Calculated properties

When carbon incorporated interstitially at the coincidence phase boundary between (001)-oriented TiSi2 in the C54 structure and N-terminated, (111)-oriented TiN (one solute in every 1.38 nm², 7:19 surface cells coincident, 4.2° twist, TiN lattice strained by -3.1% and -3.6%, axes ordered from a (shortest) to c (longest)) is calculated with DFT (PBEsol) (remark: not checked against measurements; an idealized interface, with no sites tried inside the TiN), the E_seg,min (bulk interstitial reference in TiSi2, negative = bound) is -1.60 eV.